Calculated properties

formula; space group; case; theory; remark; initial-state chemical shift of the zirconium 3d binding energy for one atom 2.9 Å from the centre of the defect, referenced to the perfect lattice [eV]; initial-state chemical shift of the zirconium 3d binding energy for one atom 3.1 Å from the centre of the defect, referenced to the perfect lattice [eV]; initial-state Zr 3d core-level binding energy shift relative to the pristine crystal, averaged over 3 atoms at 3.6 Å from the defect center (lower value of 2 inequivalent site types at that distance) [eV]; initial-state Zr 3d core-level shift (CLS, binding-energy scale) from pristine bulk for one atom in the shell 3.6 Å from the defect center, higher in value of the shell's 2 site classes [eV]; initial-state chemical shift of the zirconium 3d binding energy for one atom 4.1 Å from the centre of the defect, referenced to the perfect lattice [eV]; initial-state chemical shift of the zirconium 3d binding energy for one atom 4.2 Å from the centre of the defect, referenced to the perfect lattice [eV]
monoclinic ZrO2; P21/c; Pt on Zr's site, charge -2; DFT-r2SCAN; such values missed their lab check, which had only other elements; -0.25; -0.26; -0.46; -0.31; -0.64; -0.49